Computed values

| compound | method | dipolar hf parameter b (¹³C, C1) [MHz] |
|---|---|---|
| NV (charge state −1, cap/side/back = C/Ge/Sn) in zinc-blende SiC with strain components (−2%, +2%, +2%) | r2SCAN hyperfine tensor | 20.9 |